crystal & symmetry & theory & result \\
\hline
KIn5Br6 & C2/m & r²SCAN+rVV10 & 3p orbital population per K atom (occupied states) 6.0; mean energy of the filled potassium 3p states measured from the valence band edge -13.53 eV; 5s orbital population per In atom (occupied states) 1.9; mean energy of the filled indium 5s states measured from the valence band edge -2.95 eV; 5p orbital population per In atom (occupied states) 0.8; 4p orbital population per Br atom (occupied states) 5.4 \\
LaAcTh2As4 & P2/m & r²SCAN+rVV10 & 6d orbital population per Th atom (occupied states) 2.6; 5f orbital population per Th atom (occupied states) 0.5; mean energy of the filled thorium 5f states measured from the Fermi level -2.07 eV; 4s orbital population per As atom (occupied states) 1.4; mean energy of the filled arsenic 4s states measured from the Fermi level -10.70 eV; 4p orbital population per As atom (occupied states) 3.7 \\
Ca3MgRh8 & R3m & r²SCAN & 4d orbital population per Rh atom (occupied states) 8.4; mean energy of the filled rhodium 4d states measured from the Fermi level -2.24 eV \\
VFeAs2 & Pmn2_1 & r²SCAN & 3d orbital population per V atom (occupied states) 4.0; mean energy of the filled vanadium 3d states measured from the Fermi level -2.06 eV; 3d orbital population per Fe atom (occupied states) 6.8; mean energy of the filled iron 3d states measured from the Fermi level -2.49 eV; 4s orbital population per As atom (occupied states) 1.6; mean energy of the filled arsenic 4s states measured from the Fermi level -11.80 eV \\
Rh7Pt4Ga & P-1 & r²SCAN & 4d orbital population per Rh atom (occupied states) 8.2; mean energy of the filled rhodium 4d states measured from the Fermi level -2.89 eV; 5d orbital population per Pt atom (occupied states) 8.9; mean energy of the filled platinum 5d states measured from the Fermi level -3.79 eV; 4s orbital population per Ga atom (occupied states) 1.1; mean energy of the filled gallium 4s states measured from the Fermi level -7.70 eV \\
Sc4C2As & Cmcm & r²SCAN & 3d orbital population per Sc atom (occupied states) 1.7; 2p orbital population per C atom (occupied states) 3.5; mean energy of the filled carbon 2p states measured from the Fermi level -2.04 eV; 4s orbital population per As atom (occupied states) 1.6; mean energy of the filled arsenic 4s states measured from the Fermi level -11.25 eV; 4p orbital population per As atom (occupied states) 4.1 \\
PbAs2O4 & P21/c & r²SCAN & 4p orbital population per As atom (occupied states) 1.8; mean energy of the filled arsenic 4p states measured from the valence band edge -3.91 eV; 2p orbital population per O atom (occupied states) 4.9; mean energy of the filled oxygen 2p states measured from the valence band edge -3.32 eV \\
C3H5N2NaO4S & P2_1/c & r²SCAN+rVV10 & 2p orbital population per C atom (occupied states) 2.9; mean energy of the filled carbon 2p states measured from the valence band edge -4.26 eV; 2p orbital population per O atom (occupied states) 4.9; mean energy of the filled oxygen 2p states measured from the valence band edge -2.79 eV; 2p orbital population per N atom (occupied states) 3.4; mean energy of the filled nitrogen 2p states measured from the valence band edge -4.26 eV \\
Ta4Nb5Ru & P4/mmm & r²SCAN & 5d orbital population per Ta atom (occupied states) 3.9; mean energy of the filled tantalum 5d states measured from the Fermi level -1.72 eV; 4d orbital population per Nb atom (occupied states) 4.3; mean energy of the filled niobium 4d states measured from the Fermi level -1.97 eV; 4d orbital population per Ru atom (occupied states) 7.3; mean energy of the filled ruthenium 4d states measured from the Fermi level -2.97 eV \\
Na2MnSi2O6 & Pnnm & r²SCAN+U & 3d orbital population per Mn atom (occupied states) 5.2; mean energy of the filled manganese 3d states measured from the valence band edge -3.00 eV; 3p orbital population per Si atom (occupied states) 0.9; mean energy of the filled silicon 3p states measured from the valence band edge -6.33 eV; 2p orbital population per O atom (occupied states) 5.2; mean energy of the filled oxygen 2p states measured from the valence band edge -4.48 eV \\
Ca2YbAsCl3 & P4/mmm & r²SCAN+rVV10 & 5d orbital population per Yb atom (occupied states) 1.3; 4f orbital population per Yb atom (occupied states) 13.9; mean energy of the filled ytterbium 4f states measured from the valence band edge -0.13 eV; 4s orbital population per As atom (occupied states) 1.6; mean energy of the filled arsenic 4s states measured from the valence band edge -11.04 eV; 4p orbital population per As atom (occupied states) 4.7 \\
Pt3Bi2S2 & C2/m & r²SCAN & 5d orbital population per Pt atom (occupied states) 8.8; mean energy of the filled platinum 5d states measured from the Fermi level -3.69 eV; 6s orbital population per Bi atom (occupied states) 1.9; mean energy of the filled bismuth 6s states measured from the Fermi level -11.36 eV; 6p orbital population per Bi atom (occupied states) 2.9; mean energy of the filled bismuth 6p states measured from the Fermi level -3.83 eV \\